Simulation summary

Q: What does r2SCAN give for K3LiPu2O9 (space group P-3m1)?
A: The unsigned on-site spin magnetic moment (Pu, w/ SOC) is 1.10 Bohr magnetons.

Q: What does r2SCAN give for TiCeGe (space group No. 139)?
A: The Ce 5d electron count per atom (filled states) is 2.3, the occupied Ce 5d band centre relative to E$_F$ is -1.78 eV, the Ce 4f electron count per atom (filled states) is 1.1, the occupied Ce 4f band centre relative to E$_F$ is -0.39 eV, the Ti 3d electron count per atom (filled states) is 2.8 and the occupied Ti 3d band centre relative to E$_F$ is -1.38 eV.